Computed values

Task: estimate the r2SCAN on r2SCAN+rVV10 geometries result for a surface Ru atom (bonded to 9 Ru, and to Cl of the adsorbate; level with the adsorbate-free surface's top heavy atom; one of 4 alike) beside intact adsorbed NbCl5 on pristine ruthenium (0001) substrate (coverage 0.99 per nm²).
Answer: Bader charge of Ru (ground state) 0.06 e, Bader charge of Ru (with the core hole, counting its charge) -0.21 e and range of the initial-state Ru 3d5/2 shifts over the like atoms (highest less lowest) 0.05 eV

Task: estimate the r2SCAN result for H in an interstitial position next to an Al vacancy in AlN (charge 0, Cs symmetry) (remark: the ground state's spin is unsure).
Answer: bond length H-N (at the defect) 1.026 Å, distance H···N (to the nearest acceptor that the defect's H faces) 2.507 Å and net spin moment 2 μB

Task: estimate the transition-state theory on rev-vdW-DF2//r2SCAN+rVV10 result for tricarbonyl(trimethylenemethane)ruthenium adsorbed on a full inhibitor layer of acetylacetone (enol) (bound by Hacac + OH* → C5H7O2* + H2O; 3.1 per nm²) on a-Ta2O5 with a surface OH coverage of 4.7 per nm² (1.27 nm² cell, gas at 10 Pa) (remark: not checked against measurements; one patch of a glass that a learned potential made; the slab has a lower form; with estimated vibrations).
Answer: log10 of the equilibrium fractional coverage by the intact molecule, ignoring reactions (250 °C) -8.4

Q: What does HSE06 on r2SCAN geometries give for an O atom (bonded to 2 In and 2 Zn; 3.63 Å from the defect) at an O vacancy holding two H (charge 0; as two H on metals; the missing O was bonded to 2 In and 2 Zn; nearest metals Zn at 1.9 Å, Zn at 2.3 Å, In at 2.4 Å, In at 2.6 Å and Zn at 2.7 Å) in In-Zn-O in the amorphous phase (In:Zn at. ratio 1:3) (remark: such values missed their lab check; a learned potential made the glass; includes a lasting rearrangement of the glass)?
A: The quadrupole coupling C_Q of ¹⁷O is -1.50 MHz.

Q: What does PBE0-D3(BJ) give for gaseous Li(OEt)?
A: The dipole moment is 5.37 D, the HOMO energy is -5.70 eV, the calculated HOMO-LUMO gap is 4.68 eV, the zero-point energy is 183.5 kJ/mol, the standard entropy at 298 K is 293 J/(mol K) and the harmonic wavenumber of the strongest infrared band is 1286 cm-1.

Task: estimate the harmonic transition-state theory on RPBE//rev-vdW-DF2 result for the reaction SiH3Cl* → SiH2Cl* + H* on Si-terminated tetragonal WSi2(112) (remark: the saddle is mainly another motion than the bond's breaking; the reactant is unbound in this method, so this means little).
Answer: log10 of the forward rate constant in s⁻¹ (200 °C) 8.8, log10 of the forward rate constant in s⁻¹ (300 °C) 9.2 and log10 of the forward rate constant in s⁻¹ (400 °C) 9.5

Q: What does optB88-vdW on rev-vdW-DF2 geometries give for an ordered monolayer of the alkyne C8H6 (R-C≡CH → RCC* + ½ H2, R = phenyl) on pristine (110) facet of W (remark: this kind of calculation missed its lab check)?
A: The packing density with the lowest energy per molecule (out of 3.54, 4.04 and 4.72) is 3.54 molecules/nm².

Task: estimate the r2SCAN+rVV10//rev-vdW-DF2 result for the surface reaction CH2NH2_ads → CH2_ads + NH2_ads on TaSi2(10-12), Si termination (remark: the same calculation in rev-vdW-DF2 missed its lab check).
Answer: activation barrier from the adsorbed reactant 1.32 eV

Task: estimate the r2SCAN+rVV10 result for the etch step (*O)3Ti(OH) + HF(g) → (*O)3TiF + H2O(g) (HF replacing OH; Ti in place of the reacting Si atom) on α-cristobalite SiO2 cut along the (101) plane and hydroxylated to 4.9 Q³ Si–OH groups per nm² (1.63 nm² cell) (remark: not checked against measurements).
Answer: reaction energy (from the separated reactants to the separated products) -0.40 eV, reaction energy (from the separated reactants to the adsorbed products, before desorption) -1.13 eV and desorption energy of the gaseous product 0.73 eV

Q: What does LAK on r2SCAN geometries give for a Ga atom (bonded to 4 O; 2.86 Å from the defect) at interstitial H (charge -1; as a hydroxyl; nearest metals Ga at 2.4 Å, In at 2.4 Å, In at 2.7 Å, Ga at 2.9 Å and In at 2.9 Å) in amorphous 5:1:3 indium-gallium-zinc oxide (remark: such values missed their lab check; a learned potential made the glass; the structure isn't a minimum in HSE06; metals trap two of the electrons, and in HSE06 such forms are almost never as stable as charge +1; includes a lasting rearrangement of the glass)?
A: The quadrupole coupling C_Q of ⁷¹Ga is -17.3 MHz.

Q: What does HSE06 give for H interstitial near the amorphous HfO2/amorphous InGaZn4O7 interface (4.7 Å into the amorphous HfO2 from interface 1, bonded to 1 O at charge +1, bonded to 3 Hf at charge -1) (remark: one site in one model)?
A: The net spin moment (charge state 0) is 1 μB, the length of the H atom's shortest bond, to Hf (charge state 0) is 2.25 Å, the intrinsic atomic orbital (IAO) charge of the H atom (charge state 0) is -0.02 e and the largest Hirshfeld spin of one atom, on H (charge state 0) is 0.28 μB.

Task: estimate the HSE06 (relaxed in HSE06) result for oxygen vacancy containing a single hydrogen atom, amorphous InGaZnO4, 270 K/ps cooling (remark: a learned potential made the glass; not checked against measurements; leaves out levels buried in the valence band; some of its traps are shallow in r2SCAN, and may ionise in a larger cell).
Answer: standard deviation over sites of the filled Kohn-Sham defect level (charge -1) 0.38 eV

Q: What does optB88-vdW//rev-vdW-DF2 give for the reaction H2* → 2 H* on Al-terminated θ-CuAl2(001) (remark: the same calculation in rev-vdW-DF2 missed its lab check)?
A: The activation barrier from the adsorbed reactant is 0.68 eV and the energy of the transition state relative to the gas-phase reactant is 0.61 eV.

Task: estimate the HSE06 result for a Hf vacancy next to F at the O position in tetragonal HfSiO4 in I41/amd (in its lowest form at each charge) (remark: not checked against measurements).
Answer: lowest principal value of the elastic dipole (positive if it expands the crystal) (charge -1, Fermi level at the valence band top) 0.0 eV, middle principal value of the elastic dipole (positive if it expands the crystal) (charge -1, Fermi level at the valence band top) 9.9 eV and highest principal value of the elastic dipole (positive if it expands the crystal) (charge -1, Fermi level at the valence band top) 16.6 eV

Task: estimate the harmonic transition-state theory on rev-vdW-DF2 result for the reaction SiFI2* → SiI2* + F* on Si-terminated tetragonal MoSi2(112) (remark: this method missed its lab check on barriers; a pose with a barely broken bond is lower; only an estimate, as no saddle converged).
Answer: log10 of the backward rate constant in s⁻¹ (300 °C, per site at unit coverages) 5.8

Q: What does scalar-relativistic ωB97M-V give for the strontium–technetium neutral-atom pair in isolation (lowest electronic state found, head-on collision, by centre-of-mass energy) (remark: not checked against measurements)?
A: The distance of closest approach (at 1000 eV) is 0.656 Å and the distance of closest approach (at 3000 eV) is 0.4676 Å.

Task: estimate the HSE06 result for Pt on Hf's site in HfZrO4 in Pc (net spin 1 μB at charge -3 and 0 μB at charge -4) (remark: it has rearranged away from the named sites; one charge is never the lowest (negative U); one vibration describes it poorly; such barriers missed their lab check, and real ones can be far lower).
Answer: classical capture barrier from the configuration-coordinate curves (electron capture at charge -3) 0.12 eV and Marcus capture barrier (electron capture at charge -3) 0.02 eV

Task: estimate the scalar-relativistic Hartree-Fock result for an isolated pair of neutral P and Cs atoms (lowest electronic state found, relative to the separate atoms) (remark: not checked against measurements).
Answer: interaction energy (0.6 Å apart) 900.7 eV, interaction energy (0.7 Å apart) 548.4 eV, interaction energy (0.8 Å apart) 350.3 eV, interaction energy (0.9 Å apart) 236.8 eV, interaction energy (1 Å apart) 166.6 eV and interaction energy (1.1 Å apart) 117.0 eV

Q: What does r2SCAN-D4//ωB97X-D3(BJ) give for the gas-phase ion-pair formation e⁻ + AlBr3(NHMe2) → AlBr3⁻ + HNMe2⁺ + e⁻ (remark: not checked against measurements)?
A: The thermochemical threshold energy at 0 K is 8.08 eV.

Q: What does CCSD(T)//ωB97X-D3(BJ) give for gaseous tBu (name: tert-butyl radical) (remark: the ion is at best metastable)?
A: The adiabatic electron affinity is -0.01 eV.

Q: What does RPBE on r2SCAN geometries give for Sn substituting for Ta in amorphous Ta4N5 (mean over sites) (remark: not checked against measurements; a learned potential made the glass)?
A: The substitution energy (against bulk Sn and bulk Ta) is 3.22 eV.

Task: estimate the HSE06-D3(BJ)//r2SCAN+rVV10 result for the reaction Mg* + DME(g) → Mg(DME)* (DME = 1,2-dimethoxyethane) at a top Mg atom (originally bonded to 5 Cl) on MgCl2(10-14) facet (1.56 nm² cell) (remark: not checked against measurements).
Answer: reaction energy of the ligand's uptake -1.28 eV

Q: What does optB88-vdW//rev-vdW-DF2 give for HCOOH(a) → HCOO(a) + H(a) on the Mo(110) surface with a preadsorbed fluorine density of 7.1 atoms/nm² (1.12 nm² cell) (remark: not checked against measurements; the layer rearranges into a higher form than its reference, and a lower one may exist)?
A: The reaction energy (each species adsorbed separately) is -0.78 eV.

Q: What does r2SCAN+rVV10 give for ZrCl4 adsorbed on bare Ti-terminated TiN(111) (coverage 1.08 per nm², intact) (remark: this method missed its lab check; partly dissociated, with a bond stretched by over 18%; may include a change of the slab's magnetic state; the slab's magnetism is unchecked; the slab's magnetism is probably much exaggerated; at best metastable, as a reacted form is lower in r2SCAN+rVV10)?
A: The adsorption energy (negative if bound) is -4.88 eV.

Q: What does r2SCAN ΔSCF on r2SCAN+rVV10 geometries give for an O atom (in ClMoO2; bonded to Mo, and to Ti of the surface) of the adsorbed product of the step MoO2Cl2 → MoO2Cl* + Cl* on bare anatase-phase TiO2 (101) substrate (coverage 0.86 per nm²) (remark: not checked against measurements; the product may have lower forms)?
A: The core-level O 1s binding-energy shift (relative to O bonded to Mo in gaseous MoO2Cl2) is -1.89 eV, the initial-state part of the O 1s shift (relative to O bonded to Mo in gaseous MoO2Cl2) is -0.38 eV and the final-state (screening) part of the O 1s shift (relative to O bonded to Mo in gaseous MoO2Cl2) is -1.51 eV.

Task: estimate the HSE06 result for a regular Si-Si bond with added H and OH near the interface of nitrided SiO2 on Si(001) (1.2 Å into the Si from interface 1) (remark: one site in one model).
Answer: net spin moment (charge state 0) 0.00 μB

Task: estimate the r2SCAN result for Cl segregated at the Σ5 (310)[001] symmetric tilt grain boundary in fcc Rh (substituting for Rh 1.3 Å from the boundary plane, one solute atom per 0.91 nm²) (remark: this method missed its lab check; the solute relaxes over 1 Å off that site).
Answer: segregation energy from a substitutional site in bulk Rh (negative if bound) -0.94 eV

Task: estimate the LAK + Boltzmann transport with a constant mean free path result for orthorhombic Ta2NiSe5 (r2SCAN structure, axes a < b < c) (remark: not checked against measurements; without dispersion, so weakly bound layers or chains may lie too far apart).
Answer: transverse orbital magnetoresistance Δρ/ρ (averaged over three axes, with field times mean free path at 100 T nm) 5.4 %, transverse orbital magnetoresistance Δρ/ρ (averaged over three axes, with field times mean free path at 1000 T nm) 79 %, longitudinal orbital magnetoresistance Δρ/ρ (averaged over three axes, with field times mean free path at 100 T nm) 2.5 % and longitudinal orbital magnetoresistance Δρ/ρ (averaged over three axes, with field times mean free path at 1000 T nm) 18 %

Task: estimate the HSE06 result for an Al atom (bonded to 5 O at 1.83 to 1.91 Å; 4.2 Å into the amorphous Al2O3 from the interface at the Ga face (0001) of Al0.25Ga0.75N) in a stack of Al2O3 on Al0.25Ga0.75N(0001) (remark: one small model of the interface; the glass has partly ordered).
Answer: intrinsic-atomic-orbital (IAO) charge of Al (ground state) 1.31 e

Task: estimate the r2SCAN+rVV10 result for the etch step (*Si)2(*SiH)Si(OH) + HBr(g) → (*Si)2(*SiH)SiBr + H2O(g) (HBr replacing OH) on Si(100)-(2×1) bearing one H and one OH per dimer, with the OH groups lined up along one side of the row (1.18 nm² cell).
Answer: length of the new Si-Br bond in the product 2.27 Å

Q: What does rev-vdW-DF2 on r2SCAN+rVV10 geometries give for one N2 molecule in non-crystalline SiCN hydrogenated to 21 at.% H (cell formula Si46N32C26H28) (at one cell's bottleneck, in a ring of 8 Si, 4 C and 4 N atoms, centred 1.53 Å from the nearest atom of the undisturbed glass, closest contact N to H 1.92 Å) (remark: not checked against measurements; the glass is a bond-switching model; for the intact gas, which may also react with the glass)?
A: The barrier to permeation (highest point of the easiest path through the glass, relative to the free gas) is 1.74 eV and the barrier to diffusion (highest point of the easiest path through the glass, relative to the lowest site) is 2.03 eV.

Q: What does G₀W₀@r2SCAN + r2SCAN relaxation energies give for C in an interstitial position in CuAu-I GaAlAs2 (an ordered alloy) (remark: a lower state may be missing; a charge may not be stable; not converged with the cell's size; not checked against measurements)?
A: The transition level above valence band (-1/-2) is 1.56 eV.